MgAl2Se4 (magnesium aluminum selenide) (space group I-42m, no. 121) by DFT (LDA) (remark: doubtful: it includes the strain energy of another functional's geometry) => E_f -0.94 eV/atom
Ru3LiSi2 (ruthenium lithium silicide) (space group P4/mmm, no. 123) by DFT-r2SCAN => E_f -0.37 eV/atom